AlCl3, sheet, -1% biaxial strain in its plane by GLLB-SC => mean electron effective mass 1.28 electron masses
ZnO (P42/mmc) by PBE => formation energy -1.10 eV per atom [experiment: ZnO (P63mc): formation enthalpy = -85 kcal/mol (298 K)]
tetragonal PbTiO3, +1.5% [110] uniaxial strain by GW (G0W0@PBE) => calculated smallest direct gap 4.544 eV
ZrWSn2S4 (#187) by rSCAN => calculated band gap 0.00 eV